First-principles data

| compound | case | theory | Wiberg bond order between the central Si and the leaving Sn | partial charge on the central Si from IAO population analysis [e] | leaving-tin IAO charge [e] | new-bond Si–F Wiberg index |
|---|---|---|---|---|---|---|
| first reaction intermediate formed when the HF2⁻ ion cleaves the Si-Sn bond of SiH2(OH)-SnH3 (a model cluster for SiGeSn) in aqueous solution | 3 further explicit waters, etchant at 1 mol/L, associative path; at this point: adduct | ωB97M-V/SMD//B3LYP-D4 | 0.92 | 0.87 | 0.38 | 0.38 |